crystal & symmetry & method & boron 2p occupation number per atom & mean energy of the filled boron 2p states measured from the Fermi level [eV] \\
\hline
Ni8PtSi4B2 & I-42m & r²SCAN & 2.7 & -5.60 \\